Li$_{4}$SrN$_{2}$ (I4$_{1}$/amd), 600 K | DFT-r2SCAN | median speed (heat carriers along the worst direction) 3.0 km/s | median lifetime (heat carriers along the worst direction) 8.4 ps